DFT-r2SCAN gives rhombohedral V3Mn3Si2 (#155) a logarithmic volume derivative of the magnetic moment of 7.08 and an inverse volume compressibility of 88.2 GPa. DFT-r2SCAN gives orthorhombic YbCoC2 (#38) a logarithmic volume derivative of the magnetic moment of 1.27 and an inverse volume compressibility of 140 GPa.